{"formula": "Al₃Cu₂NiZrY₂", "sg": "Amm2", "xc": "r²SCAN", "occupation n_3d per Cu atom": 9.6, "mean energy of the filled copper 3d states measured from the Fermi level [eV]": -3.44, "occupation n_3p per Al atom": 2.5, "mean energy of the filled aluminum 3p states measured from the Fermi level [eV]": -2.59}
{"formula": "Bi₃AgPd₄Sr₂", "sg": "P4̄m2", "xc": "r2SCAN+rVV10", "occupation n_4d per Pd atom": 9.5, "mean energy of the filled palladium 4d states measured from the Fermi level [eV]": -2.94, "occupation n_4d per Ag atom": 9.9, "mean energy of the filled silver 4d states measured from the Fermi level [eV]": -4.59, "occupation n_6s per Bi atom": 1.7, "mean energy of the filled bismuth 6s states measured from the Fermi level [eV]": -11.39}
{"formula": "Al₂Pt₂PdLa", "sg": "P3̄m1", "xc": "r²SCAN", "occupation n_5d per Pt atom": 9.0, "mean energy of the filled platinum 5d states measured from the Fermi level [eV]": -3.79, "occupation n_3p per Al atom": 2.1, "mean energy of the filled aluminum 3p states measured from the Fermi level [eV]": -3.85}
{"formula": "Eu2Cu5Al5", "sg": "Pmmm", "xc": "r²SCAN", "occupation n_5d per Eu atom": 2.1, "mean energy of the filled europium 5d states measured from the Fermi level [eV]": -2.58, "occupation n_4f per Eu atom": 6.7, "mean energy of the filled europium 4f states measured from the Fermi level [eV]": -0.34, "occupation n_3d per Cu atom": 9.7, "mean energy of the filled copper 3d states measured from the Fermi level [eV]": -3.35}